{"compound": "W2Ir5Pt", "space_group": "Amm2", "system": "neutral W vacancy (site 2 of 2), 32-atom cell, from the pure elements", "method": "LDA", "remark": "doubtful: it includes the strain energy of another functional's geometry", "formation energy [eV]": 2.51}
{"compound": "tetragonal AlB4N4As", "space_group": "#119", "system": "neutral Al-on-As antisite, vs. pure elements, 50 atoms/cell", "method": "LDA", "remark": "doubtful: it includes the strain energy of another functional's geometry", "formation energy [eV]": 0.57}
{"compound": "2H-WTe2", "space_group": "#194", "system": "neutral W-on-Te antisite, in the tellurium-rich limit, using a cell of 24 atoms", "method": "r²SCAN+rVV10", "formation energy [eV]": 5.13}
{"compound": "cubic Y2Ni2O7", "space_group": "#227", "system": "neutral missing Y atom, vs. pure elements, 44 atoms/cell", "method": "PBEsol", "formation energy [eV]": 12.77}
{"compound": "monoclinic ordered Ga0.75Al0.25P0.5As0.5", "space_group": "#6", "system": "neutral interstitial Li atom, vs. pure elements, 32 atoms/cell", "method": "WC", "remark": "doubtful: it includes the strain energy of another functional's geometry", "formation energy [eV]": 0.66}
{"compound": "orthorhombic BaClBr", "space_group": "#62", "system": "neutral Cl-on-Br antisite, vs. pure elements, 24 atoms/cell", "method": "SevenNet-l3i5 (machine-learned potential)", "formation energy [eV]": -0.39}
{"compound": "monoclinic SrAg6Zn6", "space_group": "#12", "system": "neutral missing Zn atom (site 1 of 2), vs. pure elements, 26 atoms/cell", "method": "MACE-MPA-0 (machine-learned potential)", "formation energy [eV]": 0.76}
{"compound": "orthorhombic ordered Ge1.5Si1.5C", "space_group": "#25", "system": "neutral missing Si atom (site 1 of 3), vs. pure elements, 32 atoms/cell", "method": "TM", "remark": "doubtful: it includes the strain energy of another functional's geometry", "formation energy [eV]": 0.30}